First-principles data

| crystal | space group | system | functional | remark | result |
|---|---|---|---|---|---|
| amorphous Al2O3 film surface with an areal OH density of 7.2/nm² | - | reaction [C6H6N]* + Mo(C6H6)2 → [C6H6N]Mo(C6H6)* + C6H6 at a full inhibitor layer of aniline (bound by aniline + OH* → C6H6N* + H2O; 4.5 per nm²), 1.11 nm² cell | HSE06-D3(BJ)//r2SCAN+rVV10 | not checked against measurements; a higher saddle may lie on the way; from a constrained structure, not a true saddle; one patch of a glass that a learned potential made; the slab has a lower form | activation energy from the adsorbed state 5.65 eV |
| HF2⁻-induced splitting of Si(OSiH3)2(OCH3)-OSiH3 (SiO2 model cluster) at its Si–O bond under aqueous conditions | - | 3 further explicit waters, etchant at 1 mol/L, associative path | r2SCAN-D4/SMD//B3LYP-D4 | this method missed its lab check | overall free-energy barrier ΔG‡ (25 °C, largest climb from the reactants or any earlier minimum) 56.1 kJ/mol; log10 of the pseudo-first-order Eyring rate constant per bond in s⁻¹ at 25 °C and 1 mol/L etchant 3.0 |
| wurtzite AlN | P63mc | Cd on Al's site, with the pure elements as reservoirs | HSE06 | not checked against measurements | formation energy with the Fermi level at midgap 4.90 eV; equilibrium charge state for a mid-gap Fermi level -1 e; defect formation energy at the valence band maximum (q = +1) 6.34 eV; defect formation energy at the valence band maximum (q = 0) 6.72 eV; defect formation energy at the valence band maximum (q = -1) 7.70 eV |
| ordered Hf0.5Zr0.5O2 | #4 | P on the Zr site (P(Zr)), an ordered alloy, with the pure elements as reservoirs | r2SCAN with HSE06 band edges | not checked against measurements | formation energy with the Fermi level at midgap 6.84 eV; equilibrium charge state for a mid-gap Fermi level 1 e |